Compound  Theory  Shortest adsorbate-to-substrate C–Ru bond distance [Å]  Shortest adsorbate-to-substrate N–Ru bond distance [Å]  C–H bond distance in the adsorbate [Å]  C–N bond distance in the adsorbate [Å]  Longest N–H bond in the adsorbed species [Å]
CHNH2* on Ru(10-15)  rev-vdW-DF2  2.03  2.20  1.10  1.42  1.03